Compound  System  Method  Solute local moment [Bohr magnetons]  Difference in total spin moment between the defective and perfect supercells, M(defect) − M(perfect) [Bohr magnetons]
hcp cobalt  fluorine in an interstitial position (F<sub>i</sub>), in the lowest form on its migration path  PBEsol  0.1  0.3